(100) InGa₂As₃ surface in C2, 6.1 Å film
functional: GGA-PBEsol
electron affinity (EA): 4.6 eV

PtNiAuGa in P4mm
functional: r²SCAN
V/N: 14 Å^3/atom

RbK2SnSb3 in Cm
functional: HISS+SOC
calculated bandgap energy: 0.2 eV

UO₂F₂ (uranyl fluoride) in R-3m, two-dimensional crystal, 4 layers
functional: HSE06+D3(BJ)
calculated bandgap energy: 5.0 eV

SnGe4Se3Te2 in Cm
functional: PBE0
calculated largest gap near EF: 1.092 eV
calculated gap between the highest occupied and lowest unoccupied levels: 1.092 eV

(010) MgHg₂Te₃ surface in Imm2, 20.6 Å film
functional: HLE16
ionization potential: 6.7 eV

ZrV4Mo in F-43m, neutral Mo vacancy, 24-atom cell, from the pure elements
functional: GGA-PBEsol
energy of formation: 4.9 eV

(100) ordered LaSe₀.₈S₀.₂ surface in I4/mmm, 4.2 Å film
functional: r²SCAN
workfunction: 2.4 eV

Mg5ZnSc3As6 in R3
functional: GGA-PBEsol
V/N: 20 Å^3/atom

Cd25Fe2S27 in I4mm, middle pair
functional: r²SCAN
remark: doubtful: the moment doesn't fit the electron count, so bands are partly filled on this k-mesh
net spin magnetisation per cell: 8.248 μB
largest on-site spin moment: 3.568 μB

ZrTiN in C2/m
functional: HSE12s
DOS near EF (about ±0.2 eV): 0.545 states/eV per atom

CdBiSb in P3m1, (11-20) surface, 12.8 Å film
functional: HSE
calculated bandgap energy: 0.0 eV

MnFeBr₄ in R-3m, neutral Hᵢ defect, 24-atom cell
functional: rVV10
remark: doubtful: the cell, or its vacuum, may be too small for this result
DOS near EF (about ±0.4 eV): 0.297 states/eV per atom

ordered In₀.₄Ga₀.₆Sb in F222, Ge_Ga defect (site 2 of 2), 1 in 9
functional: r²SCAN
lattice parameter a: 6.321 Å
b lattice parameter: 6.321 Å
lattice constant c: 31.64 Å
⟨dNN⟩ (dopant site, 4-fold coordination): 2.738 Å
volume change per atom: 0.943 %

A15 trichromium silicide, As_Cr defect, 1 in 24
functional: BEEF-vdW
remark: doubtful: it includes the strain energy of another functional's geometry
substitutional energy: 2.4 eV

K₂AuMnBr₆ in P-1, Cs_K defect, 1 in 6
functional: PBEsol+DMFT
largest screened d-shell local moment in the paramagnetic phase: 4.263 μB
maximum instantaneous local moment of a d shell: 4.347 μB